α-cristobalite SiO₂(101) with 4.9 Q³ silanols/nm², O atom (in C4H10O2Sb; bonded to C and Sb; accepting an H bond from O) of the adsorbed product of the step O-H* + Sb(OEt)3 → O-Sb(OEt)2* + EtOH, coverage 0.61 per nm² by HSE06 ΔSCF on r2SCAN+rVV10 geometries (remark: its lab check passed, but had no case like this; the product may have lower forms; less sure, as electrons probably drifted into a level that the hole pulls down) => O 1s binding energy (referenced to the vacuum level of the adsorbate-free surface, calibrated to one measured line) 537.16 eV, O 1s core-level shift with respect to the substrate line -0.79 eV
gaseous Sc(tBu)Cl2, name: (tert-butyl)dichloroscandium by binary-encounter-Bethe (BEB) theory on Hartree-Fock orbitals with an ωB97M-V threshold (remark: not checked against measurements) => total electron ionization (EI) cross-section maximum 20.0 Å², electron impact energy at maximum σ_ion 72 eV